Simulation summary

Calculations on tetragonal Co2PtPd2Si5 (P4mm) with DFT-PBE (remark: doubtful: it includes the strain energy of another functional's geometry) yield an E_form of -0.25 eV per atom. Calculations on orthorhombic MgMnAlO4 (Imma) with PBE+U yield an E_form of -2.84 eV per atom. With MACE-MPA-0+D3(BJ) (machine-learned potential), we obtain for cubic MgZnIn4O8 (F-43m) an E_form of -1.91 eV per atom. With LAK, we obtain for tetragonal Bi2RuAlO6 (I4/m) (remark: doubtful: it includes the strain energy of another functional's geometry) an E_form of -1.62 eV per atom. Calculations on trigonal Mn2Sb2Te5 (P-3m1) (ferromagnetic) with DFT (LDA) (remark: doubtful: it includes the strain energy of another functional's geometry) yield an E_form of 0.09 eV per atom. Calculations on Ni2ZnGe (Fm-3m) with RPBE yield an E_form of -0.20 eV per atom. Calculations on TaCrCo (Amm2) with DFT-PBE yield an E_form of -0.18 eV per atom. Calculations on orthorhombic HFeS2 (Cmcm) with DFT-PBEsol yield an E_form of -0.30 eV per atom.